DD-r2SCANH with spin-orbit coupling predicts that tetragonal ordered Mg₀.₄Cd₀.₆Te₀.₂S₀.₈ in I-4m2, No. 119 has a calculated energy gap of 2.29 eV.

hybrid DFT (HSE06) predicts that chalcopyrite ZnSiSb₂ has a calculated energy gap of 1.18 eV.